orthorhombic B<sub>2</sub>PAs in Pmc2<sub>1</sub>, no. 26, ε<sub>biax</sub> = +2.4% in the (001) plane, all other strains zero; PBEsol; lowest optical phonon at the zone centre (negative if imaginary): 137.3 cm⁻¹
rhombohedral Mg<sub>4</sub>Cu<sub>2</sub>In in R-3m, no. 166; PBEsol; lowest optical phonon at the zone centre (negative if imaginary): 81.30 cm⁻¹
orthorhombic Hf<sub>2</sub>Sn in Cmmm, no. 65, -1% equibiaxial strain in (100); r2SCAN; lowest optical phonon at the zone centre (negative if imaginary): 87.26 cm⁻¹
tetragonal In<sub>2</sub>GaNAs<sub>2</sub> in I-4m2, no. 119; r2SCAN; lowest optical phonon at the zone centre (negative if imaginary): 59.47 cm⁻¹
monoclinic HgZnCdSe<sub>3</sub> in Cc, no. 9; HSE06; lowest optical phonon at the zone centre (negative if imaginary): 30.21 cm⁻¹
LaAg2Ga2 in I4/mmm; HSE06; lowest optical phonon at the zone centre (negative if imaginary): 55.94 cm⁻¹
rhombohedral Ti<sub>2</sub>RhN in R-3m, no. 166; PBEsol; lowest optical phonon at the zone centre (negative if imaginary): 111.4 cm⁻¹; resistivity from phonons at 300 K (in the basal plane): 25.09 μΩ cm; resistivity from phonons at 300 K (along c): 59.02 μΩ cm; electron-phonon coupling constant λ: 0.586; electrons' mean free path at 300 K: 3.118 nm
trigonal boron monosulfide (BS) in P-3m1, no. 164; rVV10; lowest optical phonon at the zone centre (negative if imaginary): 202.4 cm⁻¹
orthorhombic Sc<sub>2</sub>FeRuIn<sub>2</sub> in Amm2, no. 38, +3.6% uniaxial strain parallel to [100]; HSE06; lowest optical phonon at the zone centre (negative if imaginary): 103.7 cm⁻¹
rhombohedral SrAgZnGa in R3m, no. 160; WC; lowest optical phonon at the zone centre (negative if imaginary): 59.42 cm⁻¹
tetragonal lanthanum oxybromide (LaOBr) in P4/nmm, no. 129, under 1 GPa pressure; optB88-vdW; lowest optical phonon at the zone centre (negative if imaginary): 98.92 cm⁻¹
Zr3GeO8 in I-42m; PBEsol; lowest optical phonon at the zone centre (negative if imaginary): 135.3 cm⁻¹; mean electronic relative permittivity: 5.252; long-wavelength refractive index (mean over directions): 2.292; birefringence (extraordinary less ordinary index): -0.091